First-principles data

Na₄ScO₂F₃ (space group R3̄m, no. 166) (element: Na, temperature: 800, vacancies: 2) was studied in PET-MAD, by classical dynamics (remark: an upper limit), where its log₁₀ Dtr of Na (or upper bound) at 800 K for a vacancy fraction of 2% on its sublattice (universal-potential MD) equals -7.65 cm²/s and its log₁₀ Na-ion conductivity (or upper bound) at 800 K with 2% Na vacancies from MD with a universal interatomic potential equals -2.57 S/cm.